Calculated properties

the relaxation of a second structure type (r2SCAN) predicts that CaPo [#225] has a calculated change of the functional's gap to the zinc-blende form of 0.94 eV and a change of volume to the zinc-blende form of 36.3 %.

the relaxation of a second structure type (r2SCAN) gives galena (PbS) [Fm-3m] a calculated change of the functional's gap to the zinc-blende form of 0.26 eV and a change of volume to the zinc-blende form of 34.9 %.